Simulation summary

- TS of the ligand exchange RhCl3(g) + BH3(g) → RhHCl2(g) + BH2Cl(g), S = 0 pathway, step 2 of 2: ωB97X-D3(BJ) r_Rh–Cl (bond cleaved in the reaction) 2.29 Å, MBO of the Rh–Cl bond that breaks in the reaction 0.67, r_B–H (bond cleaved in the reaction) 1.36 Å, MBO of the B–H bond that breaks in the reaction 0.58, Rh-H internuclear distance for the bond formed in going from reactants to products 1.72 Å, Rh-H Mayer bond order (bond formed by the reaction) 0.37
- gas-phase conversion of RhCl3 to Rh(SiH3)Cl2 via silylation by Si2H6 with release of SiH3Cl: ωB97X-D3(BJ) (remark: a ground state's spin is unsure) Rh–Cl interatomic distance for the bond that reacts in the first reactant 2.16 Å, Mayer bond order in reactant 1 of the Rh–Cl bond involved in the reaction 1.09, q_Hirshfeld(Rh) in the first reactant 0.47 e
- entrance complex for the Rh(CO)2 + CH3Cl abstraction channel of the gas-phase RhCl(CO)2 + CH3 reaction, doublet state: ωB97X-D3(BJ) r_Rh–Cl (bond cleaved in the reaction) 2.32 Å, MBO of the Rh–Cl bond that breaks in the reaction 0.91, C-Cl internuclear distance for the bond formed in going from reactants to products 4.28 Å, C-Cl Mayer bond order (bond formed by the reaction) 0.06
- saddle point for the gas-phase RhCl3 + HI → RhCl2I + HCl protonolysis reaction, along the singlet reaction coordinate: ωB97X-D3(BJ) length of the breaking Rh–Cl bond 2.32 Å, MBO of the breaking Rh–Cl bond 0.75, length of the breaking H–I bond 1.69 Å, MBO of the breaking H–I bond 0.78, bond-forming Rh···I distance 2.47 Å, Mayer bond order of the forming Rh-I bond 0.95
- gaseous RhCl(CO)2⁺, doublet, cation of: dicarbonylchlororhodium: ωB97X-D3(BJ) distance between the rhodium and chlorine atoms 2.200 Å, smallest rhodium–carbon internuclear separation (central atom to ligand) 1.884 Å, max. central atom-ligand distance d(Rh-C) 2.026 Å, bond angle ∠(C–Rh–C) 95 °, minimum bond angle θ(C–Rh–Cl) 90 °, largest carbon–rhodium–chlorine bond angle 175 °
- gaseous RhCl(CO)3⁺, doublet, cation of: tricarbonylchlororhodium: ωB97X-D3(BJ) distance between the rhodium and chlorine atoms 2.261 Å, smallest rhodium–carbon internuclear separation (central atom to ligand) 2.000 Å, max. central atom-ligand distance d(Rh-C) 2.011 Å, θ_min(C–Rh–C) 95 °, ∠(C–Rh–C)_max 170 °, minimum bond angle θ(C–Rh–Cl) 85 °
- entrance complex for the Rh(CO)2 + SiH3Cl abstraction channel of the gas-phase RhCl(CO)2 + SiH3 reaction, doublet state: ωB97X-D3(BJ) r_Rh–Cl (bond cleaved in the reaction) 2.28 Å, MBO of the Rh–Cl bond that breaks in the reaction 0.88, Si-Cl internuclear distance for the bond formed in going from reactants to products 3.06 Å, Si-Cl Mayer bond order (bond formed by the reaction) 0.08
- gas-phase formation of RhH(CO)2 and AlH2Cl from RhCl(CO)2 and AlH3 via ligand exchange: ωB97X-D3(BJ) Rh–Cl interatomic distance for the bond that reacts in the first reactant 2.24 Å, Mayer bond order in reactant 1 of the Rh–Cl bond involved in the reaction 0.84, q_Hirshfeld(Rh) in the first reactant 0.27 e, Al–H interatomic distance for the bond undergoing reaction in the second reactant 1.59 Å, Mayer bond order in reactant 2 of the Al–H bond involved in the reaction 0.95, Hirshfeld charge at the Al center of the second reactant 0.49 e